Simulation summary

Q: What does GGA-PBEsol give for HfTaSi₂ (P4/mmm, tetragonal)?
A: The computed band gap is 0.00 eV.

Task: estimate the B3LYP result for GaB₃As₃Bi (P3m1, trigonal).
Answer: computed band gap 1.00 eV

Q: What does HSE give for Ag₂ZnSiSSe₃ (Cm, monoclinic) (-0.8% equibiaxial strain in (100))?
A: The computed band gap is 1.58 eV.

Q: What does GGA-PBEsol give for BaScAgTeSe₂ (Cmc2₁, orthorhombic)?
A: The computed band gap is 0.62 eV.

Q: What does OFR2 give for TaW₃Mo₄ (Pmmm, orthorhombic) (+1.5% equibiaxial strain in (100))?
A: The computed band gap is 0.00 eV.

Task: estimate the GGA-PBEsol result for Ga₃AlN₂As₂ (P3m1, trigonal).
Answer: computed band gap 0.00 eV

Q: What does mBJ give for ScAuO₂ (R3̄m, rhombohedral) (+3% equibiaxial strain in (0001))?
A: The computed band gap is 2.66 eV.

Q: What does GGA-PBEsol give for ScInY₂N₄ (C2/m, monoclinic)?
A: The computed band gap is 0.88 eV.

Q: What does r²SCAN give for Sn₄S₅ (I4/m, tetragonal) (+2.4% biaxial strain in (110), no Poisson relaxation)?
A: The computed band gap is 0.00 eV.

Task: estimate the WC result for RhPd₂In₃ (P4/mmm, tetragonal).
Answer: computed band gap 0.00 eV

Q: What does HSE12s give for As₂Se₃ (P3̄m1, trigonal) (P = 1 GPa)?
A: The computed band gap is 0.89 eV.
Measurements on As2Se3 (amorphous) at ambient pressure find an optical gap of 1.76 eV (Tauc plot).

Task: estimate the LDA result for Tl₂Ga₂AlAs₅ (I4̄m2, tetragonal).
Answer: computed band gap 0.00 eV

Task: estimate the HSE result for In₄AlSbP₄ (Imm2, orthorhombic).
Answer: computed band gap 1.23 eV

Task: estimate the HSE result for Ca₂CoPt₃ (C2/m, monoclinic).
Answer: computed band gap 0.00 eV

Task: estimate the HSE result for Nb₃Ru₂Mo (Amm2, orthorhombic).
Answer: computed band gap 0.00 eV

Task: estimate the B3LYP result for Rb2CdCl4 (I4/mmm).
Answer: computed band gap 4.78 eV